Computed values

| compound | space group | system | theory | result |
|---|---|---|---|---|
| ThAu2Sn | P63/mmc | - | r2SCAN meta-GGA | E_form -0.71 eV/atom |
| Mg2CdAs2 | I41/acd | - | r2SCAN meta-GGA | E_form -0.57 eV/atom |
| Hg2As3P | P21 | - | r²SCAN's bands fitted to HSE06's (with spin-orbit coupling) | HSE06 band gap of the underlying bands, including spin–orbit coupling 1.10 eV |
| Ac3C4 | Cmmm | (021) surface | r2SCAN meta-GGA | work function 2.35 eV |
| Ag2HgGeTe2S2 | C2 | - | G0W0 from r²SCAN, with spin-orbit coupling where it matters, at 300 K | conduction-band density of states mass from G₀W₀ 0.12 m₀ |
| Mo2GeSi | P-6m2 | - | r2SCAN meta-GGA | magnetization M 0.00 μ_B/atom |
| Mg4Te3I2 | I-4m2 | - | Meep, on r²SCAN+rVV10 with the gap of HSE06 | extinction ratio of the wire-grid polariser at a wavelength of 193 nm 27.9 dB; TM transmittance of the wire-grid polarizer at 193 nm 28 % |
| Ba3Tb4O9 | P21 | - | r2SCAN meta-GGA | volume 17.3 A^3/atom |